[PBE] HgS2SbSe, 2D sheet (remark: doubtful: it includes the strain energy of another functional's geometry): enthalpy of mixing from the two-dimensional end members HgSbS3 and HgSbSe3 of the same structure type = 3.639 meV per atom